transition-state theory on rev-vdW-DF2//r2SCAN+rVV10 (no better than guessing on published processes) predicts that the initial uptake of MoCl5 with no inhibitor on bare NiAl(110) versus amorphous SiO₂ with 4.1 OH per nm² (P_prec = 10 Pa) (remark: this method missed its lab check on sticking probabilities; first steps on ideal surfaces, not a film's selectivity; one patch of a glass that a learned potential made; the slab has a lower form; this approach missed its lab check on selectivity; uptake on NiAl(110) may be too high; uptake on SiO2 may be too low) has a decimal log of the ratio of uptake rates on NiAl(110) and on SiO₂ at 250 °C of 2.0, a decimal log of the ratio of uptake rates on NiAl(110) and on SiO₂ at 400 °C of 2.5 and a decimal log of the ratio of uptake rates on NiAl(110) and on SiO₂ at 550 °C of 2.8.